Computed values

We ran DFT-HSE06 on rhombohedral YScInAlO6 (No. 146) ([1-100] axis strained uniaxially by -1.5%) and found that its calculated minimum vertical band gap is 5.500 eV.